Calculated properties

At the harmonic transition-state theory on r2SCAN+rVV10//rev-vdW-DF2 level, the reaction chd* → cyclo[CH2CHCHCHCHCH]* + H* on Ru(0001) precovered with 1.9 chd per nm² (1.59 nm² cell, chd: 1,3-cyclohexadiene) (remark: the same calculation in rev-vdW-DF2 missed its lab check on clean surfaces' barriers; may be too fast, as any rise to the separated fragments isn't counted) shows a log10 of the forward rate constant in s⁻¹ (200 °C) of 12.5, a log10 of the forward rate constant in s⁻¹ (300 °C) of 12.7 and a log10 of the forward rate constant in s⁻¹ (400 °C) of 12.7. According to harmonic transition-state theory on RPBE//rev-vdW-DF2, the reaction HfH(cyclo[CCHCHCHCH])Cp(NH)* → HfH(cyclo[CCHCHCHCH])(Cp)* + NH* on Hf/N-terminated HfN(100) has a log10 of the forward rate constant in s⁻¹ (200 °C) of -7.0, a log10 of the forward rate constant in s⁻¹ (300 °C) of -3.6, a log10 of the forward rate constant in s⁻¹ (400 °C) of -1.2 and a log10 of the backward rate constant in s⁻¹ (300 °C, per site at unit coverages) of 9.7.